Calculated properties

According to HISS, amorphous InGaZnO4 containing an O_i defect (at a site where it rests at charge 0 as a peroxide ion, with O bonded to Ga at 1.95 Å, In at 2.29 Å, and O bonded to Ga at 1.90 Å, Zn at 1.97 Å) (remark: a learned potential made the glass; not checked against measurements, and a related check on crystals missed; a single hole may be bound too weakly; one site in one model) has a (0/-) defect level below the bottom of the conduction band of 0.70 eV, a (-/2-) defect level below the bottom of the conduction band of 1.99 eV, a (0/-) defect level above the top of the valence band of 2.73 eV and a (-/2-) defect level above the top of the valence band of 1.44 eV.
At the HISS level, the N dopant at the O site of amorphous In-Zn-O with cation ratio In:Zn = 5:1 (at an O site originally bonded to In at 2.09 Å, In at 2.10 Å, In at 2.16 Å) (remark: a learned potential made the glass; not checked against measurements, and a related check on crystals missed; one site in one model; may include the glass's own relaxation) shows a (+/-) defect level below the bottom of the conduction band of 0.53 eV and a (+/-) defect level above the top of the valence band of 2.28 eV.
At the DD-PBE0 level, one N atom replacing one O atom in amorphous In-Ga-Zn oxide (In:Ga:Zn atomic ratio 3:1:2) (at an O site originally bonded to Ga at 1.80 Å, In at 2.07 Å, In at 2.24 Å) (remark: a learned potential made the glass; not checked against measurements, and a related check on crystals missed; a single hole may be bound too weakly; one site in one model) shows a (+/0) defect level below the bottom of the conduction band of 0.47 eV, a (0/-) defect level below the bottom of the conduction band of 0.83 eV, a (+/0) defect level above the top of the valence band of 2.54 eV and a (0/-) defect level above the top of the valence band of 2.18 eV.
At the DD-PBE0 level, self-trapped holes (a peroxide at charge +2) in amorphous In-Zn oxide (In:Zn = 1:3) (on atoms within a few Å of an O site at the top of the valence band, originally bonded to Zn at 1.98 Å, Zn at 1.98 Å, In at 2.07 Å, Zn at 2.14 Å) (remark: a learned potential made the glass; not checked against measurements, and a related check on crystals missed; a single hole may be bound too weakly; one site in one model) shows a (2+/+) defect level below the bottom of the conduction band of 1.20 eV, a (+/0) defect level below the bottom of the conduction band of 2.05 eV, a (2+/+) defect level above the top of the valence band of 1.65 eV and a (+/0) defect level above the top of the valence band of 0.80 eV.
At the HSE06 hybrid DFT level, interstitial O in amorphous In-Ga-Zn oxide (In:Ga:Zn = 1:2:1) (at a site where it rests at charge 0 as a peroxide ion, with O bonded to Ga at 1.89 Å, Zn at 2.09 Å, and O bonded to Zn at 2.03 Å, In at 2.16 Å) (remark: a learned potential made the glass; not checked against measurements, and a related check on crystals missed; the RPA puts such levels lower in energy; one site in one model) shows a (0/2-) defect level below the bottom of the conduction band of 1.12 eV.
According to r2SCAN meta-GGA, two H trapped at one O vacancy in amorphous In–Zn–O with an In:Zn cation ratio of 2:1 (mean over sites) (remark: a learned potential made the glass; not checked against measurements; the RPA puts such levels lower in energy) has a (2+/0) defect level below the bottom of the conduction band of -1.18 eV and a +2/0 defect level depth below the conduction band edge (positive = below EC), after any hop to a lower-energy site in each charge state of -1.13 eV.
According to r2SCAN meta-GGA, an O2 molecule at an interstitial site in amorphous InGaZnO with an In:Ga:Zn ratio of 1:1:2 (at a site beside a void where it rests at charge 0 as a triplet O2 molecule, with O bonded to no metal, and O bonded to Zn at 2.46 Å) (remark: a learned potential made the glass; not checked against measurements, and a related check on crystals missed; one site in one model) has a (0/2-) defect level below the bottom of the conduction band of 0.18 eV, a (0/-) defect level below the bottom of the conduction band of 0.14 eV and a (-/2-) defect level below the bottom of the conduction band of 0.21 eV.
At the HSE06 hybrid DFT level, a single O2 molecule in an interstitial position in amorphous 1:5 In-Ga oxide (at a site beside a void where it rests at charge 0 as a triplet O2 molecule, with O bonded to no metal, and O bonded to no metal) (remark: a learned potential made the glass; not checked against measurements, and a related check on crystals missed; one site in one model) shows a (0/-) defect level below the bottom of the conduction band of 1.07 eV.
At the r2SCAN meta-GGA level, one N atom replacing one O atom in amorphous In-Ga-Zn oxide (In:Ga:Zn atomic ratio 4:1:1) (at an O site originally bonded to Ga at 1.98 Å, Zn at 2.05 Å, In at 2.11 Å, In at 2.21 Å) (remark: a learned potential made the glass; not checked against measurements, and a related check on crystals missed; the RPA puts such levels lower in energy; one site in one model; may include the glass's own relaxation; includes a lasting rearrangement of the glass) shows a (+/-) defect level below the bottom of the conduction band of 0.44 eV.
At the HSE06 hybrid DFT level, F occupying the oxygen site in a-Ga2O3 (at an O site originally bonded to Ga at 1.85 Å, Ga at 1.85 Å, Ga at 1.96 Å) (remark: a learned potential made the glass; not checked against measurements; one site in one model; the ion has left its site, so it's more like an interstitial near a neutral vacancy) shows a (+/-) defect level below the bottom of the conduction band of 0.08 eV.
According to HSE06 (relaxed in HSE06), interstitial O in amorphous In-Ga-Zn oxide (In:Ga:Zn = 1:4:1) (at a site where it rests at charge 0 as a peroxide ion, with O bonded to Ga at 1.90 Å, Zn at 2.00 Å, and O bonded to Ga at 2.00 Å, Ga at 2.18 Å) (remark: a learned potential made the glass; not checked against measurements, and a related check on crystals missed; one site in one model) has a (0/-) defect level below the bottom of the conduction band of 1.81 eV, a (-/2-) defect level below the bottom of the conduction band of 1.71 eV, a (0/2-) defect level above the top of the valence band of 1.28 eV, a (0/-) defect level above the top of the valence band of 1.23 eV and a (-/2-) defect level above the top of the valence band of 1.33 eV.
According to HISS, one N atom replacing one O atom in amorphous In-Ga-Zn oxide (In:Ga:Zn atomic ratio 3:1:1) (at an O site originally bonded to In at 2.12 Å, In at 2.24 Å, In at 2.34 Å, In at 2.37 Å) (remark: a learned potential made the glass; not checked against measurements, and a related check on crystals missed; a single hole may be bound too weakly; one site in one model; includes a lasting rearrangement of the glass) has a (+/0) defect level below the bottom of the conduction band of 0.30 eV and a (+/0) defect level above the top of the valence band of 2.78 eV.
According to HSE06 hybrid DFT, the N dopant at the O site of amorphous In-Ga-O with cation ratio In:Ga = 1:2 (at an O site originally bonded to Ga at 1.89 Å, Ga at 2.10 Å, In at 2.21 Å, In at 2.24 Å) (remark: a learned potential made the glass; not checked against measurements, and a related check on crystals missed; the RPA puts such levels lower in energy; one site in one model) has a (+/-) defect level below the bottom of the conduction band of 0.84 eV.
According to HSE06 hybrid DFT, one F atom replacing one O atom in amorphous In-Ga-Zn oxide (In:Ga:Zn atomic ratio 1:1:4) (at an O site originally bonded to Zn at 1.87 Å, Zn at 1.92 Å, Zn at 1.93 Å, In at 2.24 Å) (remark: a learned potential made the glass; not checked against measurements; one site in one model) has a (+/-) defect level below the bottom of the conduction band of -0.51 eV.
At the DD-PBE0 level, self-trapped holes (a peroxide at charge +2) in amorphous Ga-Zn oxide (Ga:Zn = 5:1) (on atoms within a few Å of an O site at the top of the valence band, originally bonded to Zn at 1.89 Å, Ga at 1.90 Å, Zn at 1.95 Å) (remark: a learned potential made the glass; not checked against measurements, and a related check on crystals missed; one site in one model) shows a (2+/0) defect level below the bottom of the conduction band of 3.07 eV and a (2+/0) defect level above the top of the valence band of 1.58 eV.
At the r2SCAN meta-GGA level, oxygen vacancy in 10:1:1 amorphous In-Ga-Zn oxide (In:Ga:Zn cation ratio) (177-atom sample no. 5) (remark: a learned potential made the glass; not checked against measurements; the RPA puts such levels lower in energy; the neutral vacancy may ionise in a larger cell) shows a trap depth below EC of the (+2/0) level, with the energetically preferred site taken for each charge of -0.54 eV.